LaInO3–BaSnO3 heterointerface on PrScO3(001) / a dielectric-dependent hybrid + spin-orbit coupling (remark: this method failed a lab check: barrier for electrons) / conduction band step from LaInO3 to BaSnO3 -2.203 eV [experimental value: the interface of BaSnO3 with LaInO3 (perovskite): conduction band offset = 1.6 eV (in size, approximate)]
InP–In0.625Al0.3125Ga0.0625As heterointerface on InP(001) / HSE06 + spin-orbit coupling / conduction band step from InP to In0.625Al0.3125Ga0.0625As -0.037 eV / valence band step from In0.625Al0.3125Ga0.0625As to InP -0.317 eV / calculated band gap of InP 1.384 eV / calculated band gap of In0.625Al0.3125Ga0.0625As 1.030 eV
Ge0.75Si0.25–Ge0.1875Si0.8125 heterointerface on Ge0.75Si0.25(001) / HSE06 + spin-orbit coupling / conduction band step from Ge0.75Si0.25 to Ge0.1875Si0.8125 -0.547 eV / valence band step from Ge0.1875Si0.8125 to Ge0.75Si0.25 0.306 eV / calculated band gap of Ge0.75Si0.25 0.925 eV / calculated band gap of Ge0.1875Si0.8125 0.684 eV
In0.6875Ga0.3125As0.625Sb0.375–GaSb heterointerface on InAs(001) / HSE06 + spin-orbit coupling / conduction band step from In0.6875Ga0.3125As0.625Sb0.375 to GaSb 0.708 eV / valence band step from GaSb to In0.6875Ga0.3125As0.625Sb0.375 -0.258 eV / calculated band gap of In0.6875Ga0.3125As0.625Sb0.375 0.161 eV / calculated band gap of GaSb 0.610 eV
Ge/Zn0.3125Cd0.6875S on Ge(110) / HSE06 + spin-orbit coupling (remark: this method failed a lab check: barrier for electrons) / conduction band step from Ge to Zn0.3125Cd0.6875S -0.317 eV
In0.625Al0.375As0.75P0.25–In0.4375Al0.3125Ga0.25As heterointerface on InP(001) / HSE06 + spin-orbit coupling / conduction band step from In0.625Al0.375As0.75P0.25 to In0.4375Al0.3125Ga0.25As -0.137 eV / valence band step from In0.4375Al0.3125Ga0.25As to In0.625Al0.375As0.75P0.25 -0.139 eV / calculated band gap of In0.625Al0.375As0.75P0.25 1.369 eV / calculated band gap of In0.4375Al0.3125Ga0.25As 1.094 eV
Ge0.59375Si0.40625–Ge0.375Si0.625 heterointerface on Si0.5Ge0.5(001) / HSE06 + spin-orbit coupling / conduction band step from Ge0.59375Si0.40625 to Ge0.375Si0.625 -0.212 eV / valence band step from Ge0.375Si0.625 to Ge0.59375Si0.40625 0.178 eV / calculated band gap of Ge0.59375Si0.40625 0.955 eV / calculated band gap of Ge0.375Si0.625 0.920 eV
GaAs0.375P0.625/Al0.1875Ga0.8125As on GaAs0.375P0.625(001) / HSE06 + spin-orbit coupling / conduction band step from GaAs0.375P0.625 to Al0.1875Ga0.8125As -0.083 eV / valence band step from Al0.1875Ga0.8125As to GaAs0.375P0.625 -0.293 eV / calculated band gap of GaAs0.375P0.625 2.037 eV / calculated band gap of Al0.1875Ga0.8125As 1.661 eV
In0.5625Ga0.4375P/GaP0.5625Sb0.4375 on GaAs(001) / HSE06 + spin-orbit coupling / conduction band step from In0.5625Ga0.4375P to GaP0.5625Sb0.4375 0.255 eV / valence band step from GaP0.5625Sb0.4375 to In0.5625Ga0.4375P -0.746 eV / calculated band gap of In0.5625Ga0.4375P 1.835 eV / calculated band gap of GaP0.5625Sb0.4375 1.343 eV
SrHfO3–KNbO3 heterointerface on SrHfO3(001) / a dielectric-dependent hybrid + spin-orbit coupling (remark: this method failed a lab check: barrier for electrons) / conduction band step from SrHfO3 to KNbO3 -2.992 eV
Al0.125Ga0.875As0.5P0.5/GaAs on In0.25Ga0.75P(001) / HSE06 + spin-orbit coupling / conduction band step from Al0.125Ga0.875As0.5P0.5 to GaAs -0.225 eV / valence band step from GaAs to Al0.125Ga0.875As0.5P0.5 -0.396 eV / calculated band gap of Al0.125Ga0.875As0.5P0.5 2.025 eV / calculated band gap of GaAs 1.403 eV
GaP0.1875As0.8125–AlP heterointerface on GaP(001) / HSE06 + spin-orbit coupling / conduction band step from GaP0.1875As0.8125 to AlP -0.608 eV / valence band step from AlP to GaP0.1875As0.8125 1.215 eV / calculated band gap of GaP0.1875As0.8125 1.597 eV / calculated band gap of AlP 2.204 eV
β-Al0.25In0.25Ga1.5O3–β-Ga1.5Al0.5O3 heterointerface on β-Ga1.5Al0.5O3(010) / a dielectric-dependent hybrid + spin-orbit coupling / conduction band step from β-Al0.25In0.25Ga1.5O3 to β-Ga1.5Al0.5O3 0.522 eV / calculated band gap of β-Al0.25In0.25Ga1.5O3 5.059 eV / calculated band gap of β-Ga1.5Al0.5O3 5.583 eV
LaLu0.75Al0.25O3–Sr0.5Ba0.5HfO3 heterointerface on Sr0.5Ba0.5HfO3(001) / a dielectric-dependent hybrid + spin-orbit coupling (remark: this method failed a lab check: barrier for electrons) / conduction band step from LaLu0.75Al0.25O3 to Sr0.5Ba0.5HfO3 -1.155 eV
Hg0.25Cd0.75S0.0625Te0.9375–MgTe heterointerface on CdTe(001) / HSE06 + spin-orbit coupling / conduction band step from Hg0.25Cd0.75S0.0625Te0.9375 to MgTe 1.410 eV / valence band step from MgTe to Hg0.25Cd0.75S0.0625Te0.9375 0.780 eV / calculated band gap of Hg0.25Cd0.75S0.0625Te0.9375 0.745 eV / calculated band gap of MgTe 2.935 eV
AlAs0.875Sb0.125/In0.5Al0.5As on InP(001) / HSE06 + spin-orbit coupling / conduction band step from AlAs0.875Sb0.125 to In0.5Al0.5As -0.151 eV / valence band step from In0.5Al0.5As to AlAs0.875Sb0.125 0.044 eV / calculated band gap of AlAs0.875Sb0.125 1.537 eV / calculated band gap of In0.5Al0.5As 1.429 eV